| crystal | symmetry | system | functional | remark | result | experiment |
|---|---|---|---|---|---|---|
| ZnV2O4 | R3m | neutral missing O atom (site 2 of 4), cell size N_atoms = 28 | r²SCAN | - | net spin moment of the cell 16 μB; largest spin moment on one atom 1.673 μB | - |
| CsLiSeO4 | F-43m | - | r2SCAN+rVV10 | - | calculated smallest direct gap 4.888 eV | - |
| Na2TlNbO4(100) surface | I-42m | 14.7 Å thick | HSE | - | calculated band gap 3.70 eV | - |
| K2CdSiTe4 | I-42m | - | GGA-PBEsol | doubtful | mean electronic relative permittivity 7.399; long-wavelength refractive index (mean over directions) 2.720 | - |
| La3Au2 | Fmmm | - | BEEF-vdW | - | volume 29.7 Å³/atom | - |
| ordered Si0.5Ge0.5 | P3m1 | neutral Ge-on-Si antisite defect, cell size N_atoms = 36 | GFN1-xTB (tight binding) | - | calculated widest gap near the Fermi level 0.243 eV; calculated gap between filled and empty levels 0.243 eV | Si0.5Ge0.5 (alloy, amorphous): optical gap 1.43 eV (film, hydrogenated a-Si,Ge:H, about 50 at.% Ge, magnetron sputtered, Tauc plot) |
| MgPb3S2Se2(11-20) surface | R3m | 10.3 Å thick | GGA-PBEsol | - | calculated smallest direct gap 0.720 eV | - |
| MgY2Pd3Al4 | P-4m2 | neutral missing Y atom, 40-atom simulation cell, with respect to the elemental phases | GGA-PBEsol | - | formation energy 3.71 eV | - |